Simulation summary

According to r²SCAN, solute Ge atoms in Mo₂C in Pbcn (rich limits set by the pure elements or spontaneous vacancies, ignoring other compounds) (remark: this method missed its lab check) has an equilibrium activation energy Q for diffusion via Mo vacancies in the Mo-rich limit, measured from its lowest-energy site of 4.81 eV and an activation energy for Mo-vacancy-mediated diffusion at equilibrium under C-rich conditions, referenced to the most stable site of 4.56 eV.
At the RPBE on r2SCAN+rVV10 geometries level, the short-circuited TiN(111)/wz-AlN(0001)/TiN(111) heterostructure with each electrode terminated by its Ti plane (8 cation planes thick, rock-salt TiN strained to fit the film, abrupt single-domain model, with 1/3 N removed for each outermost cation at its top interface) (remark: not checked against measurements) shows an energy difference between polarization states (up minus down) of -0.04 J/m2.